First-principles data

According to r2SCAN+rVV10 shifted to the HSE06 gap, FrK2Ag3Sb2 (space group R-3m, #166) has a static refractive index n(0) of 2.88, an ε_inf of 8.30, a real refractive index (589 nm) of 3.91, a birefringence Δn at long wavelengths of 0.075, a birefringence Δn at 589 nm of 0.035 and a photon energy hν at the 1 per micron onset of direct absorption of 1.61 eV.